DFT results

Q: What does B2GP-PLYP-D3(BJ)//ωB97X-D3(BJ) give for the gas-phase dissociation PCl2(NHtBu) → PCl2 + NHtBu (remark: not checked against measurements)?
A: The BDE(0 K) is 3.29 eV.

Task: estimate the r²SCAN+rVV10 on rescaled rev-vdW-DF2 geometries result for one phosphorus atom incorporated on the aluminum sublattice of CoAl at 4.1 Å below the Al/Co-terminated (110) face (remark: the same calculation in rev-vdW-DF2 missed its lab check on pure metals; the slab may have a lower magnetic state).
Answer: substitutional incorporation energy (P source: gaseous PH3 minus 3/2 H2, Al sink: crystalline Al) 0.53 eV

Task: estimate the HSE06-D3//r²SCAN+rVV10 result for clean monoclinic ZrO2(001) substrate after H2S adsorption (coverage 0.93 per nm², intact) (remark: not checked against measurements; the surface is metastable, as it has a lower form; at best metastable, as a reacted form is lower in r2SCAN+rVV10).
Answer: adsorption energy E_ads (negative = exothermic) -1.04 eV

Task: estimate the HISS result for interstitial Hf in monoclinic HfO2 (space group P21/c) (net spin 1 μB at charge +3 and 0 μB at charge +2) (remark: such values missed their lab check).
Answer: vertical emission energy for radiative electron capture at charge state +3 1.07 eV and vertical electron photoionization energy of the defect in charge state +2 2.81 eV

Q: What does DFT (PBEsol) give for the band of the symmetric Si-H stretch of SiH3 bonded to Ge (2 modes per cell) at the reacting site after the step Si2H6(g) → SiH3* + SiH3* (at the two atoms of one dimer (bare Ge and bare Ge)) on otherwise H-passivated Si(001)-(2×1) surface (2.4 nm² cell) (remark: the product may have lower forms)?
A: The bond length averaged over the stretching bonds is 1.499 Å.

Q: What does CCSD(T)//ωB97X-D3(BJ) give for the reaction WO2(OH)(g) + e⁻ → WO(OH)⁺(g) + O⁻(g) + e⁻ (remark: not checked against measurements)?
A: The thermochemical reaction threshold ΔE(0 K) is 13.91 eV.

Task: estimate the LAK with a full core hole on r²SCAN geometries result for an O atom (neighbours Ga at 1.81 Å (which has 4 O), Zn at 1.96 Å (4 O), In at 2.00 Å (4 O); 2.56 Å from the defect) at an O vacancy (charge +2; the missing O was bonded to 2 In and 1 Zn; nearest metals In at 2.0 Å, In at 2.1 Å, Zn at 2.8 Å, Zn at 3.5 Å and Ga at 3.6 Å) in InGaZnO4 with an amorphous structure (1 eV broadening, energy scale calibrated to ZnO's measured peak) (remark: not checked against measurements; a learned potential made the glass; includes a lasting rearrangement of the glass).
Answer: peak absorption cross section at the oxygen K edge (1st peak out of 3) 0.94 Mb, maximum cross-section σ_max of O K-edge absorption peak 2 of 3 0.73 Mb and O K-edge XANES peak cross-section (peak 3 of 3) 0.39 Mb

Task: estimate the r²SCAN+rVV10 with PBEsol's Born charges and ε∞ result for anatase TiO2 ((112) film at -1% biaxial strain, space group C2/c, the ideal anatase cell's axes a ≤ b, single domain at 0 K and fixed strain) (remark: this method missed its lab check).
Answer: average static dielectric constant 45.8, static k value in the film thickness direction 52.4, static κ along the a axis 55.2, εb(0) 55.2 and static relative permittivity along the c axis 27.2